(001)-oriented BiSc₃Te₂ surface (Immm, #71), film thickness 6.2 Å; HSE12s; work function 3.06 eV